First-principles data

Compound; Symmetry; System; Functional; Remark; Result
CaTi2O4; Cmcm, #63; +1.5% shear deformation between [100] and [001]; GFN1-xTB (tight binding); -; "density of states within about 0.4 eV of the Fermi level 0.841 states/eV per atom; energy relative to the unstrained cell 0.176 meV/atom; shear stress 0.802 GPa"
WSn3S6Se2; Pm, #6; -; rev-vdW-DF2; -; density of states within about 0.4 eV of the Fermi level 0.208 states/eV per atom
FeCoPd4Ni5; Cm; -1.5% biaxial strain in the (001) plane; HSE06; -; "density of states within about 0.4 eV of the Fermi level 0.326 states/eV per atom; spin polarisation near the Fermi level -39.07 %; largest spin moment on one atom 3.502 μB"
Zr2RuCo; R-3m, #166; -; PBEsol; not the ground state; "density of states within about 0.4 eV of the Fermi level 0.763 states/eV per atom; largest spin moment on one atom 0.622 μB"
Sn2In2Te5; P3m1, #156; ordered P3m1 structure with 21% unlike-atom pairs; rev-vdW-DF2; -; "density of states within about 0.4 eV of the Fermi level 0.406 states/eV per atom; energy relative to the P-3m1 order with 29% unlike pairs -3.111 meV/atom"
Ti3Se4; P63/m, #176; -; PBEsol; -; density of states within about 0.4 eV of the Fermi level 0.563 states/eV per atom
MnIrPt6; I4/mmm, #139; -; LDA; -; "density of states within about 0.4 eV of the Fermi level 1.064 states/eV per atom; largest spin moment on one atom 3.890 μB"
LaCo3CuC; P6/mmm, #191; -; r2SCAN; -; density of states within about 0.4 eV of the Fermi level 0.739 states/eV per atom